Simulation summary

- bare Mo(110) versus amorphous Si3N4 with 4.3 NH2 and 4.3 NH per nm², initial uptake of MoCl5 after the inhibitor pinacolborane (100 Pa; a full layer wherever it stays), precursor at 10 Pa: transition-state theory on optB88-vdW//r2SCAN+rVV10 (no better than guessing on published processes) (remark: r2SCAN+rVV10 missed its lab check on sticking probabilities; first steps on ideal surfaces, not a film's selectivity; one patch of a glass that a learned potential made; the slab has a lower form; this approach missed its lab check on selectivity; uptake on Mo(110) is rough; uptake on Si3N4 is rough) log10 of the Mo(110)/Si3N4 uptake rate ratio at 250 °C 4.1